Calculated properties

| Compound | Space group | Functional | Result |
|---|---|---|---|
| K3Pt2O4 | Cmcm | DFT (r2SCAN) | Pt-projected spin moment magnitude from a calculation with spin-orbit coupling 0.18 Bohr magnetons; net spin moment μ_S from a spin-orbit calculation 0.88 μB per formula unit |
| NaWF5 | C2/c | r²SCAN+U | W-projected spin moment magnitude from a calculation with spin-orbit coupling 0.87 Bohr magnetons |
| CsHg₂UI₆ | R3̄ | r²SCAN+U | U-projected spin moment magnitude from a calculation with spin-orbit coupling 1.42 Bohr magnetons |
| Mn₁₅SnO₂₄ | R3̄ | r²SCAN+U | Mn-projected spin moment magnitude from a calculation with spin-orbit coupling 3.46 Bohr magnetons; net spin moment μ_S from a spin-orbit calculation 60.98 μB per formula unit |
| Rb2TlUCl8 | P2/m | r²SCAN+U | U-projected spin moment magnitude from a calculation with spin-orbit coupling 1.03 Bohr magnetons; net spin moment μ_S from a spin-orbit calculation 0.93 μB per formula unit |
| FePd₆Te | P4/mmm | DFT (r2SCAN) | Fe-projected spin moment magnitude from a calculation with spin-orbit coupling 3.60 Bohr magnetons; net spin moment μ_S from a spin-orbit calculation 4.46 μB per formula unit |
| Hf₂Fe₃Zn | P6₃/mmc | DFT (r2SCAN) | Hf-projected spin moment magnitude from a calculation with spin-orbit coupling 0.21 Bohr magnetons; Fe-projected spin moment magnitude from a calculation with spin-orbit coupling 2.37 Bohr magnetons |
| EuRhIrSi₂ | I4̄m2 | DFT (r2SCAN) | Eu-projected spin moment magnitude from a calculation with spin-orbit coupling 6.65 Bohr magnetons |
| RbAgPuBr₆ | P3̄1c | r²SCAN+U | Pu-projected spin moment magnitude from a calculation with spin-orbit coupling 3.85 Bohr magnetons; net spin moment μ_S from a spin-orbit calculation 3.86 μB per formula unit |
| Zr2FeIr | P4/mmm | DFT (r2SCAN) | Zr-projected spin moment magnitude from a calculation with spin-orbit coupling 0.26 Bohr magnetons; Fe-projected spin moment magnitude from a calculation with spin-orbit coupling 1.82 Bohr magnetons; Ir-projected spin moment magnitude from a calculation with spin-orbit coupling 0.17 Bohr magnetons; net spin moment μ_S from a spin-orbit calculation 0.96 μB per formula unit |
| YCoIr | Imma | DFT (r2SCAN) | Co-projected spin moment magnitude from a calculation with spin-orbit coupling 1.84 Bohr magnetons; Ir-projected spin moment magnitude from a calculation with spin-orbit coupling 0.27 Bohr magnetons; net spin moment μ_S from a spin-orbit calculation 1.75 μB per formula unit |
| RbK₃Np₂Se₆ | C2/m | r²SCAN+rVV10 | Np-projected spin moment magnitude from a calculation with spin-orbit coupling 2.83 Bohr magnetons |
| Li₂MnNpCl₈ | P2/m | r²SCAN+U | Mn-projected spin moment magnitude from a calculation with spin-orbit coupling 4.45 Bohr magnetons; Np-projected spin moment magnitude from a calculation with spin-orbit coupling 2.72 Bohr magnetons |
| Rb3Ac2PuTe6 | C2/m | r²SCAN+rVV10 | Pu-projected spin moment magnitude from a calculation with spin-orbit coupling 4.82 Bohr magnetons; net spin moment μ_S from a spin-orbit calculation 4.87 μB per formula unit |
| MnPt4 | C2/m | DFT (r2SCAN) | Mn-projected spin moment magnitude from a calculation with spin-orbit coupling 4.06 Bohr magnetons |
| SrScSb | P4/nmm | r²SCAN+rVV10 | Sc-projected spin moment magnitude from a calculation with spin-orbit coupling 0.79 Bohr magnetons; net spin moment μ_S from a spin-orbit calculation 1.72 μB per formula unit |